First-principles data

TiMo2Ru (space group F-43m), at 9 GPa; N12; minimum optical phonon frequency ω_min at the Γ point (imaginary modes negative): 185.9 cm-1
InAl2N3 (space group I-4m2), at 5 GPa; PBEsol; minimum optical phonon frequency ω_min at the Γ point (imaginary modes negative): 155.0 cm-1; lattice thermal conductivity at 300 K, averaged over x, y and z: 98.77 W/m-K; κ_lat ⊥ c at 300 K: 121.8 W/m-K; lattice thermal conductivity (κ_xx + κ_yy + κ_zz)/3 at 300 K with one isotope per element: 99.49 W/m-K
ZrRhBi (space group F-43m); r2SCAN; minimum optical phonon frequency ω_min at the Γ point (imaginary modes negative): 158.7 cm-1; one-third of the trace of the high-frequency dielectric tensor: 17.30; n_∞ (orientational average): 4.159; refractive index difference n_e − n_o: 0.000
Al₄GeO₈ (space group C2/m), +1% uniaxial strain along [100]; r2SCAN; minimum optical phonon frequency ω_min at the Γ point (imaginary modes negative): 173.5 cm-1; one-third of the trace of the high-frequency dielectric tensor: 3.024; n_∞ (orientational average): 1.739